Calculated properties

HSE predicts that InMg₅ in P4/mmm has a theoretical band gap of 0.00 eV.
HSE predicts that CuRuSnTi in I4̄m2 has a theoretical band gap of 0.00 eV.
HSE predicts that Zr2CO in Pmma has a theoretical band gap of 0.00 eV.
r²SCAN gives AsHgSbSn in I2₁2₁2₁ a theoretical band gap of 0.00 eV.
HSE predicts that GeSe₂Zn in P3m1 has a theoretical band gap of 1.67 eV.
AM05 gives ordered SrPdSb₀.₅As₀.₅ in C2/m a theoretical band gap of 0.00 eV.
r²SCAN0 predicts that double perovskite Ba₂LuO₆Sb has a theoretical band gap of 6.59 eV.
optPBE-vdW predicts that Al₂AsBi₃Ga₂ in P3m1 (at the lattice parameters of Ga₂Al₂AsSb₃) has a theoretical band gap of 0.00 eV.